First-principles data

We ran PBEsol on r²SCAN geometries on interstitial Mo in amorphous TiB$_2$ (initially placed in the largest voids and relaxed, averaged over sites) (remark: not checked against measurements; a learned potential made the glass; the glass settled further at some sites) and found that its E$_{sol}$ vs. bulk Mo is -0.91 eV.

When a single Ga impurity atom in H-free SiOC glass with 9% C (defect charge +2, E$_F$ at mid-gap, mean over cells (lowest-energy site in each)) is calculated with r²SCAN+rVV10 on r²SCAN geometries (remark: not checked against measurements; the glass is a bond-switching model; charge or spin leaves the guest in some cells), the E$_{sol}$ vs. bulk Ga is 3.19 eV and the E$_{sol}$ vs. isolated Ga atom is 0.16 eV.

When interstitial Cu in amorphous TiO$_2$ (defect charge +2, E$_F$ at mid-gap, mean over cells (lowest-energy site in each)) is calculated with PBEsol on r²SCAN geometries (remark: not checked against measurements; a learned potential made the glass), the E$_{sol}$ vs. bulk Cu is -0.27 eV and the E$_{sol}$ vs. isolated Cu atom is -4.35 eV.

When one HF molecule in organosilicate glass (SiCOH) with CH2 as a quarter of its bridges (modelled as Si32C16O48H32) (at one cell's lowest site, centred 2.26 Å from the nearest atom of the undisturbed glass, closest contact H to O 1.65 Å) is calculated with r²SCAN on r²SCAN+rVV10 geometries (remark: not checked against measurements; the glass is a bond-switching model), the solution energy (relative to the free gas, negative if bound) is -0.47 eV.

When interstitial Ru in amorphous Al$_2$SiO$_5$ (charge state q = 0, lowest-energy site per supercell, averaged over supercells) is calculated with HSE06 on r²SCAN geometries (remark: not checked against measurements; a learned potential made the glass), the E$_{sol}$ vs. isolated Ru atom is -1.96 eV.

We ran PBEsol on r²SCAN geometries on Zr on Ti's site in TiAl3 [I4/mmm] (remark: not checked against measurements) and found that its E$_{sol}$(Zr), μ_Zr = E$_{bulk}$(Zr), μ_Ti = E$_{bulk}$(Ti) is -0.12 eV.

We ran r²SCAN+rVV10 on rescaled r²SCAN geometries on interstitial P in TiSi2 [Fddd] (most stable site, P taken from PH3 with release of H2) (remark: not checked against measurements; a lower, broken-up form of the interstitial isn't counted) and found that its heat of solution without zero-point correction is 2.07 eV and its dissolution energy with r2SCAN zero-point correction is 1.88 eV.

When one HCl molecule in Si$_{32}$P$_4$O$_{74}$ model of phosphosilicate glass with one phosphorus atom per eight silicon atoms (lowest-energy site in one cell, centered 3.22 Å from the nearest atom of the pristine glass, shortest contact H–O 1.96 Å) is calculated with r²SCAN on r²SCAN+rVV10 geometries (remark: not checked against measurements; the glass is a bond-switching model; for the intact gas, which may also react with the glass), the solution energy (relative to the free gas, negative if bound) is -0.20 eV.

When one Ne atom in organosilicate glass (SiCOH) with one methyl group to each Si (modelled as Si22C22O33H66) (at one cell's lowest site, centred 2.6 Å from the nearest atom of the undisturbed glass, closest contact Ne to H 2.62 Å) is calculated with r²SCAN on r²SCAN+rVV10 geometries (remark: not checked against measurements; the glass is a bond-switching model), the solution energy (relative to the free gas, negative if bound) is -0.05 eV.

When an extra Ru atom in amorphous Al3O3N (charge +4, Fermi level at mid-gap, mean over cells' lowest sites) is calculated with r²SCAN+rVV10 on r²SCAN geometries (remark: not checked against measurements; a learned potential made the glass), the E$_{sol}$ vs. bulk Ru is 6.70 eV and the E$_{sol}$ vs. isolated Ru atom is 0.03 eV.

We ran rev-vdW-DF2 on r²SCAN+rVV10 geometries on one H2O molecule in porous organosilicate glass (SiCOH) with two methyl groups to three Si (modelled as Si27C18O45H54) (at one cell's lowest site, centred 2.34 Å from the nearest atom of the undisturbed glass, closest contact H to O 1.99 Å) (remark: not checked against measurements; the glass is a bond-switching model) and found that its solution energy (relative to the free gas, negative if bound) is -0.45 eV.

When one Ar atom in amorphous phase of HfO$_2$ (lowest-energy site in one cell, centered 2.48 Å from the nearest atom of the pristine glass, shortest contact Ar–O 2.66 Å) is calculated with PBE0-D3(BJ) on r²SCAN+rVV10 geometries (remark: not checked against measurements; a learned potential made the glass), the solution energy (relative to the free gas, negative if bound) is 0.83 eV.

When an extra Zn atom in organosilicate glass (SiCOH) with CH$_2$ as a quarter of its bridges (defect charge +1, E$_F$ at mid-gap, mean over cells (lowest-energy site in each)) is calculated with DD-PBE0 on r²SCAN geometries (remark: not checked against measurements; the glass is a bond-switching model), the E$_{sol}$ vs. isolated Zn atom is 0.97 eV.

When interstitial Zn in amorphous Al$_3$O$_3$N (defect charge +1, E$_F$ at mid-gap, mean over cells (lowest-energy site in each)) is calculated with r²SCAN+rVV10 on r²SCAN geometries (remark: not checked against measurements; a learned potential made the glass; the glass settled further in some cells), the E$_{sol}$ vs. bulk Zn is 2.05 eV and the E$_{sol}$ vs. isolated Zn atom is 0.37 eV.

When an isolated Mg atom dissolved interstitially in an amorphous Si-rich SiN:H dielectric (H atomic fraction 13%) (defect charge +2, E$_F$ at mid-gap, mean over cells (lowest-energy site in each)) is calculated with HSE06 on r²SCAN geometries (remark: not checked against measurements; the glass is a bond-switching model), the E$_{sol}$ vs. isolated Mg atom is -0.81 eV.

We ran r²SCAN+rVV10 on rescaled r²SCAN geometries on a hydrogen interstitial defect (H$_{i}$) in scandium trialuminide [Pm$\bar{3}$m] (ground-state site, H source gas: H$_2$) (remark: not checked against measurements) and found that its heat of solution without zero-point correction is 0.68 eV and its dissolution energy with r2SCAN zero-point correction is 0.72 eV.

When Li interstitial in amorphous SiOCN with an H content of 11% (defect charge +1, E$_F$ at mid-gap, mean over cells (lowest-energy site in each)) is calculated with r2SCAN (remark: not checked against measurements; the glass is a bond-switching model), the E$_{sol}$ vs. bulk Li is -1.30 eV and the E$_{sol}$ vs. isolated Li atom is -2.88 eV.

When hafnium-site tantalum (TaHf) in hafnium nitride [Fm$\bar{3}$m] is calculated with RPBE on r²SCAN geometries (remark: not checked against measurements), the E$_{sol}$(Ta), μ_Ta = E$_{bulk}$(Ta), μ_Hf = E$_{bulk}$(Hf) is 1.57 eV.

When interstitial Sn in amorphous Ta$_4$N$_5$ (initially placed in the largest voids and relaxed, averaged over sites) is calculated with RPBE on r²SCAN geometries (remark: not checked against measurements; a learned potential made the glass; the glass settled further at some sites), the E$_{sol}$ vs. bulk Sn is 2.09 eV.

When one HF molecule in amorphous Si-O-C network in which 9% of the atoms are C and none are H (model stoichiometry Si$_{42}$C$_{10}$O$_{64}$) (lowest-energy site in one cell, centered 2.51 Å from the nearest atom of the pristine glass, shortest contact H–O 1.59 Å) is calculated with PBE0-D3(BJ) on r²SCAN+rVV10 geometries (remark: not checked against measurements; the glass is a bond-switching model; for the intact gas, which may also react with the glass), the solution energy (relative to the free gas, negative if bound) is -0.52 eV.

We ran PBEsol on r²SCAN geometries on nitrogen-site tin (SnN) in zirconium nitride [Fm$\bar{3}$m] (remark: not checked against measurements) and found that its solution energy of Sn relative to bulk Sn and N$_2$ is 10.09 eV.

We ran PBE0-D3(BJ) on r²SCAN+rVV10 geometries on one Cl2 molecule in non-crystalline SiOCN with 11 atom % H (represented by Si$_{40}$O$_{40}$N$_{18}$C$_{10}$H$_{14}$) (lowest-energy site in one cell, centered 2.9 Å from the nearest atom of the pristine glass, shortest contact Cl–N 2.62 Å) (remark: not checked against measurements; the glass is a bond-switching model; for the intact gas, which may also react with the glass) and found that its solution energy (relative to the free gas, negative if bound) is -0.73 eV.

When an Ag atom occupying a N lattice site in Ta4N5 [I4/m] (energetically preferred site among the inequivalent ones) is calculated with r2SCAN (remark: not checked against measurements), the solution energy of Ag relative to bulk Ag and N$_2$ is 5.16 eV.

When interstitial Ru in a-C:H (36 at.% H) (defect charge +1, E$_F$ at mid-gap, mean over cells (lowest-energy site in each)) is calculated with HSE06 on r²SCAN geometries (remark: not checked against measurements; the glass is a bond-switching model), the E$_{sol}$ vs. isolated Ru atom is -2.34 eV.